## tetragonal CuHf$_2$Bi$_3$ in P$\bar{4}$m2, substitutional palladium on the copper site, 1/4 substitution
HSE06 hybrid DFT results
N(E) within ~0.4 eV of E$_F$: 0.413 states/eV per atom

## trigonal SrPdIn in P31m
r2SCAN meta-GGA results
N(E) within ~0.4 eV of E$_F$: 0.528 states/eV per atom

## hexagonal Sc$_3$Zr$_3$FeBi$_2$ in P$\bar{6}$2m, substitutional tungsten on the zirconium site, 11.1% W substitution
r2SCAN meta-GGA results
remark: doubtful: the cells may differ in a second way, such as a distortion that only some of them made, so their differences needn't come from the stated change
N(E) within ~0.4 eV of E$_F$: 0.909 states/eV per atom

## tetragonal MnIr$_8$ in I4/mmm, substitutional iron on the iridium site (next to 10 Ir and 2 Mn), 1/24 substitution
r2SCAN meta-GGA results
N(E) within ~0.4 eV of E$_F$: 0.850 states/eV per atom
spin polarisation of the electronic states near the Fermi level: 7.96 %
maximum local spin moment: 3.480 μB